hybrid DFT (HSE06) gives an antimony-on-nitrogen substitution (Sb_N) in 2H-AlN (charge +2, spin 1, about Cs symmetry, nucleus: Al with 4 N at 1.84 to 1.95 Å and 1 Al at 2.58 Å, 4.68 Å from the atom with the most spin, mean of 2 alike) (remark: the sign means little, as η is near 1) a ²⁷Al quadrupolar coupling constant of -8.79 MHz and an asymmetry parameter η of 0.93.